According to r2SCAN meta-GGA, a Si vacancy with added 4 H near the interface of SiO2 on Si(001) (model 3) (3.4 Å deep in Si, measured from interface 1) (remark: one site in one model; a nearby site is lower; a lower state of another sort isn't counted; includes a wider rearrangement of the stack; not checked against measurements) has a binding energy (positive if bound) relative to 4 free H atoms (charge 0 before and after) of 12.09 eV, a binding energy (positive if bound) relative to 4 free H atoms (Fermi level at the VBM of Si) of 12.09 eV and a binding energy (positive if bound) relative to 4 free H atoms (Fermi level at mid-gap of Si) of 12.09 eV.
According to transition-state theory on optB88-vdW//r2SCAN+rVV10, the reaction O-H* + WF6 → O-WF5* + HF on amorphous HfO2 with 6.7 OH per nm² (1.19 nm² cell, gas at 10 Pa) (remark: not checked against measurements; one patch of a glass that a learned potential made) has a Arrhenius activation energy of desorption of the gaseous product (250 °C) of 0.62 eV and a log10 of the rate constant of desorption of the gaseous product in s⁻¹ (250 °C) of 10.2.
According to HSE06 hybrid DFT, an interstitial O atom (O_i) in 4H-SiC [P63mc] (spin magnetic moments of 1 and 0 μB in charge states +1 and 0, respectively, metastable in charge state 0) has a transition level above valence band (+1/0) of 0.57 eV and a transition level below conduction band (+1/0) of 2.57 eV.
At the one-shot HSE06 on r2SCAN+rVV10 orbitals and geometries level, a free-standing (101) slab of tetragonal (P42/nmc) Hf0.5Zr0.5O2 with 5 cation layers (indexed with a = 3.6 Å, b = 3.6 Å, c = 5.2 Å, alternating Hf/Zr planes, (2×1) surface cell, unpassivated) (remark: not checked against measurements) shows a surface energy (mean of both faces) of 1.18 J/m2, an energy relative to the bulk monoclinic (P21/c) phase of 457.6 meV per cation and an energy of the crystal that it was cut from relative to the bulk monoclinic (P21/c) phase of 125.9 meV per cation.
At the r2SCAN with HSE06 band edges level, Si-site K (KSi) in α-Si3N4 (6c Wyckoff site, 4 N neighbors, mean distance 1.74 Å) shows a zero phonon line (hole capture at charge -2) of 3.14 eV, a relaxation energy (hole capture at charge -2) of 1.97 eV, a mean phonon energy (hole capture at charge -2) of 26 meV, a lower bound on the Huang Rhys factor (hole capture at charge -2) of 77.4, a classical barrier to nonradiative capture (hole capture at charge -2) of 0.17 eV and an emission width at 300 K (hole capture at charge -2) of 0.78 eV.
At the HSE06 on r2SCAN geometries level, an O atom (neighbours Ga at 1.80 Å (which has 3 O), Ga at 1.91 Å (5 O), Zn at 1.95 Å (5 O); 2.93 Å from the defect) at an O vacancy holding one H (charge 0; as H on metal; the missing O was bonded to 3 Ga; nearest metals Ga at 1.9 Å, Ga at 1.9 Å, Ga at 2.0 Å, Ga at 3.6 Å and Zn at 3.7 Å) in amorphous GaZnO_x (Ga/Zn = 5/1) (remark: a learned potential made the glass; this form is never the stable one in HSE06) shows a net s spin on the atom (in its PAW sphere) of 0.005 electrons and a net p spin on the atom (in its PAW sphere) of 0.048 electrons.
At the r2SCAN ΔSCF on r2SCAN+rVV10 geometries level, a Ga atom (in C2H6Ga; bonded to 2 C, and to O of the surface) of reacted GaMe3 (split into C2H6Ga (on O) and CH3 (on Si)) on amorphous SiO2 with 4.1 Si-CH3 per nm² (coverage 0.69 per nm²) (remark: not checked against measurements; one small patch, and a learned potential made the glass; other products may be lower) shows a core-level Ga 2p3/2 binding-energy shift (relative to Ga bonded to 3 C in gaseous GaMe3) of 0.00 eV, an initial-state part of the Ga 2p3/2 shift (relative to Ga bonded to 3 C in gaseous GaMe3) of 0.58 eV and a final-state (screening) part of the Ga 2p3/2 shift (relative to Ga bonded to 3 C in gaseous GaMe3) of -0.58 eV.
At the r2SCAN + a Boltzmann size-effect model level, the scandium germanide ScGe2 [Cmcm] ((111) single crystal, in-plane transport perpendicular to [10-1], fully diffuse surface scattering (p = 0)) (remark: not checked against measurements; its bulk resistivity comes from a calculation that missed its lab check) shows a thin-film resistivity at 295 K (5 nm thick) of 52.3 μΩ cm, a thin-film resistivity at 295 K (10 nm thick) of 41.4 μΩ cm and a thin-film resistivity at 295 K (20 nm thick) of 35.8 μΩ cm.
According to PBE0-D3(BJ)/SMD//B3LYP-D4, HF-mediated Ge–O bond breaking with H3O⁺ participation in the oxidized-SiGe model compound Ge(OH)2F-OSiH3 in water (3 additional explicit water molecules, 1 M preassociated etchant, associative pathway) (remark: this method missed its lab check; the change with temperature is unreliable) has a log10 of the Eyring rate per bond in s⁻¹ (80 °C, 1 mol/L of preassociated etchant) of 4.6.
At the r2SCAN meta-GGA level, O_i at the 90° Shockley partial in Si [Fd-3m] (Burgers vector 1/6⟨112⟩, line along ⟨110⟩, glide plane (111), core structure: glide set, with the single-period reconstruction, one defect per 15.4 Å of line) shows a distance from O to its nearest atom (at the core, charge 0) of 1.65 Å, a Löwdin charge of O (at the core, charge 0) of -0.79 e, a distance of its best site from the core's centre (charge 0) of 1.3 Å and an excess Voronoi volume of its best site in the clean core (charge 0) of 1.1 %.
At the RPBE ΔSCF on r2SCAN+rVV10 geometries level, a surface Al atom (bonded to 6 Ni and 4 Al, and to Co of the adsorbate; level with the adsorbate-free surface's top heavy atom) beside intact adsorbed CoCp(CO)2 on bare NiAl(110) (coverage 1.08 per nm²) (remark: its lab check passed, but had no case like this) shows a core-level Al 2p3/2 binding-energy shift (relative to the substrate's own line) of -0.03 eV.
At the r2SCAN-D4//ωB97X-D3(BJ) level, the reaction HNiPr2(g) + e⁻ → (CH3)2CHNHCH(CH2)CH3⁺(g, rearranged) + H⁻(g) + e⁻ (parent molecule: diisopropylamine) (remark: not checked against measurements) shows a thermochemical threshold energy at 0 K of 7.79 eV.
At the r2SCAN with a full core hole level, the mean spectrum of 8 random O atoms in amorphous In-Ga-Zn oxide (In:Ga:Zn = 4:1:1) (defect-free, quenched sample 2, 1 eV broadening, energy scale calibrated to ZnO's measured peak) (remark: such values missed their lab check; a learned potential made the glass) shows an onset of the O K-edge absorption (where the cross-section reaches 0.25 Mb) of 531.82 eV, a centroid of the O K-edge absorption (over 528 to 548 eV) of 538.43 eV, a peak energy of the O K-edge absorption (1st of 2 peaks) of 534.6 eV and a peak energy of the O K-edge absorption (2nd of 2 peaks) of 536.7 eV.
At the r2SCAN+rVV10 level, perovskite BiAlO3 (stress-free, space group R3c) (remark: not checked against measurements) shows a share of O in the valence band edge of 0.83, a share of Bi in the valence band edge of 0.17, a share of Bi in the conduction band edge of 0.69 and a share of O in the conduction band edge of 0.31.
According to DLPNO-CCSD(T)/CBS//B3LYP-D4 plus ωB97M-V/SMD solvation with no outer waters, the equilibrium in water between reactants [Au(H2O)2]⁺ + CH4N2S and products [Au(CH4N2S)(H2O)]⁺ + H2O (ligand, in any protonation state: thiourea) (remark: the same calculation in ωB97M-V/SMD missed its lab check; the method's mean absolute error on like measurements is 9.5 log units) has a log10 of the binding constant at 25 °C of 19.3.
At the ωB97X-D3(BJ) level, gaseous ZrCp(NMe2)3⁺ (doublet, cation of: (cyclopentadienyl)tris(dimethylamido)zirconium) shows a zero-point energy of 9.022 eV.
According to PBEsol on rescaled r2SCAN geometries, a freestanding NW (wire axis ∥ [001], D = 0.63 nm) of tungsten silicide WSi2 [I4/mmm] (18 atoms per unit cell, composition W6Si12, T = 300 K, transport along the wire axis) (remark: not checked against measurements) has a ballistic conductance (Fermi level shifted by -0.2 eV) of 2.80 G₀, a ballistic conductance (Fermi level shifted by -0.1 eV) of 2.66 G₀, a ballistic conductance (Fermi level shifted by +0.1 eV) of 1.76 G₀ and a ballistic conductance (Fermi level shifted by +0.2 eV) of 1.97 G₀.
According to r2SCAN+rVV10, Sn-alloyed polar Pca2₁ ZrO2 with Sn on 25% of cation sites (σ = 0, Zr24Sn8O64 SQS (one configuration), monodomain, direction 1 = longest axis, direction 3 = +P defined from the fluorite structure) (remark: not checked against measurements) has an elastic constant C44 of 82 GPa, an elastic constant C55 of 48 GPa and an elastic constant C66 of 104 GPa.
According to r2SCAN meta-GGA, interstitial Cu in amorphous Ge2As3Se5 (charge state +1, averaged over the lowest-energy site in each cell) (remark: this method missed its lab check; a learned potential made the glass; the guest binds to a flaw of the glass in some cells) has a distance from Cu to its nearest atom of 2.35 Å.
At the optB88-vdW//r2SCAN+rVV10 level, the reaction Ge2H6 → GeH3* + GeH3* (opening one of the surface's Si-Ge bonds) on Si0.5Ge0.5(100)-(2×1), with one H on each dimer atom (1.22 nm² cell) (remark: r2SCAN+rVV10 missed its lab check on barriers; a lower path may exist; one random arrangement of the alloy) shows an activation barrier (from the adsorbed state) of 2.29 eV and a transition-state energy (relative to the separated reactants) of 1.83 eV.
At the r2SCAN meta-GGA level, O_i in a-InGaZnO4 (quench rate 3 K/ps) (at a site where it rests at charge 0 as a peroxide ion, with O bonded to Zn at 1.97 Å, Ga at 2.11 Å, In at 2.29 Å, and O bonded to Zn at 2.08 Å, Zn at 2.14 Å) (remark: a learned potential made the glass; not checked against measurements, and a related check on crystals missed; a single hole may be bound too weakly; one site in one model) shows a transition level below conduction band (-1/-2) of 0.85 eV and a transition level above valence band (-1/-2) of 0.63 eV.
At the r2SCAN meta-GGA level, an In atom (neighbours O at 2.09, 2.09, 2.15, 2.19 and 2.26 Å; nearest metal Zn at 2.96 Å; 4.9 Å from the defect) at an O vacancy (charge +1; the missing O was bonded to 2 In, 1 Ga and 1 Zn; nearest metals Ga at 1.8 Å, In at 2.2 Å, In at 2.6 Å, Zn at 2.7 Å and Ga at 3.7 Å) in a-InGaZnO (In:Ga:Zn = 3:1:2) (remark: a learned potential made the glass; it may ionize in a larger cell; this form is never the stable one in HSE06) shows a net s spin on the atom (in its PAW sphere) of 0.002 electrons, a net p spin on the atom (in its PAW sphere) of 0.001 electrons and a net d spin on the atom (in its PAW sphere) of 0.000 electrons.
At the HSE06 on r2SCAN geometries level, an O atom (bonded to 1 In and 2 Ga at 1.85 to 2.12 Å) in a-InGaZnO (In:Ga:Zn = 2:3:1) (non-defective cell, melt-quench realization 1) (remark: such values missed their lab check; a learned potential made the glass) shows a quadrupole coupling C_Q of ¹⁷O of 4.84 MHz.
At the ωB97M-V/SMD//B3LYP-D4 level, the aqueous cleavage of the Si-O bond of Si(OSiH3)F2-OSiH3 (a cluster model of SiO2) by F⁻ (3 further explicit waters, etchant at 1 mol/L, associative path) (remark: this method missed its lab check) shows an electronic energy of the reactant complex relative to the separated reactants of -52.7 kJ/mol, an electronic energy of the first transition state relative to the separated reactants (Si-F forms) of -56.6 kJ/mol, an electronic energy of the first intermediate relative to the separated reactants (adduct) of -88.8 kJ/mol, an electronic energy of the second transition state relative to the separated reactants (Si-O forms) of -68.4 kJ/mol, an electronic energy of the second intermediate relative to the separated reactants (adduct) of -85.7 kJ/mol and an electronic energy of the third transition state relative to the separated reactants (3 H transfers) of -36.3 kJ/mol.